{"formula": "trigonal Sn₂HfS₆", "sg": "P3̄1m, no. 162", "case": "nanosheet, N = 3 layers", "xc": "HSE06+D3", "mean distance to the nearest neighbour [Å]": 2.556, "height between the outermost atoms [Å]": 15.21, "mean spacing of the layers [Å]": 6.156}
{"formula": "SnScSr", "case": "slab model of the (100) surface, ≈7-Å-thick layer with the outermost Sc substituted by Mn, indices in the ordered crystal's lattice basis", "xc": "DFT-PBEsol", "mean distance to the nearest neighbour [Å]": 2.976, "height between the outermost atoms [Å]": 4.650, "distance from a replaced site to the nearest atom of the rest of the film [Å]": 2.795}
{"formula": "tetragonal AlZrSc", "sg": "I4mm, no. 107", "case": "(110) face, 11.1-Å-thick slab", "xc": "DFT-r2SCAN", "mean distance to the nearest neighbour [Å]": 2.930, "distance between the film's outermost nuclei [Å]": 9.047, "shortest distance between two atoms [Å]": 2.833}
{"formula": "BaCu2Ga5", "sg": "Immm", "case": "(010) surface, 14.2 Å film", "xc": "DFT-r2SCAN", "mean distance to the nearest neighbour [Å]": 2.559, "distance between the film's outermost nuclei [Å]": 13.12, "shortest distance between two atoms [Å]": 2.350}
{"formula": "Ti2ZnAl3", "case": "(100) film, about 8 Å thick (on the ordered crystal's own axes), with Ga for the outermost Al", "xc": "DFT-PBEsol", "mean distance to the nearest neighbour [Å]": 2.689, "height between the outermost atoms [Å]": 5.792, "distance from a replaced site to the nearest atom of the rest of the film [Å]": 2.654}
{"formula": "tetragonal Co₅Fe₂Ti", "sg": "I4/mmm, no. 139", "case": "(100) face, 5.8-Å-thick slab", "xc": "DFT-r2SCAN", "remark": "doubtful", "mean distance to the nearest neighbour [Å]": 2.420, "distance between the film's outermost nuclei [Å]": 4.387, "shortest distance between two atoms [Å]": 2.346}
{"formula": "tetragonal ordered InP₀.₅As₀.₅", "sg": "P4/mmm, no. 123", "case": "(110) face, 13.9-Å-thick slab", "xc": "DFT-r2SCAN", "mean distance to the nearest neighbour [Å]": 2.739, "distance between the film's outermost nuclei [Å]": 11.48, "shortest distance between two atoms [Å]": 2.672}
{"formula": "tetragonal NiMoTi₂", "sg": "P4/mmm, no. 123", "case": "(110) face, 8.7-Å-thick slab", "xc": "DFT-r2SCAN", "mean distance to the nearest neighbour [Å]": 2.542, "distance between the film's outermost nuclei [Å]": 6.622, "shortest distance between two atoms [Å]": 2.456}